Simulation summary

free-standing (112) slab of tetragonal (P42/nmc) HfO₂ with 8 cation layers, planes indexed using lattice constants 3.6, 3.6, 5.2 Å, after adsorption of 1 HCl on each face of the 36 Å² cell | r2SCAN+rVV10 (remark: not checked against measurements; it may have no barrier to the lower form; sensitive to the arrangement of H; only metastable; the k-mesh can miss a band edge) | average bulk-based EA of the two surfaces 3.69 eV
isolated slab with 6 metal-atom layers built from bulk antipolar Pbca ZrO₂ in the (010) orientation, orientation given in the axes of a 10.1 × 5.3 × 5.1 Å cell, both faces clean | one-shot HSE06 on r2SCAN+rVV10 orbitals and geometries (remark: not checked against measurements; the k-mesh can miss a band edge) | average bulk-based EA of the two surfaces 4.11 eV
M-phase (P21/c) Hf₀.₅Zr₀.₅O₂ (-111) film with 2 layers of metal ions and vacuum on both sides, clean slab, Hf planes alternating with Zr planes, in-plane lattice optimized, areas referred to the as-cut slab | HSE06 on r2SCAN+rVV10 geometries (remark: not checked against measurements; the k-mesh can miss a band edge) | electron affinity Eea of the termination with the higher vacuum energy, using the bulk conduction band edge 2.59 eV | E_vac − E_CBM(bulk) at the face with the lower vacuum level 2.45 eV